* GaPSe3S (#1): r²SCAN+rVV10 (remark: without LO-TO splitting) maximum zone-center phonon frequency (no LO-TO splitting) 509 cm-1
* CdAlSbTe (R3m): r²SCAN and r²SCAN+rVV10 (remark: signs depend on the cell's orientation) Pockels coefficient r33 -3.73 pm/V, Pockels coefficient r22 2.52 pm/V, Pockels coefficient r51 2.16 pm/V, Pockels coefficient r13 1.92 pm/V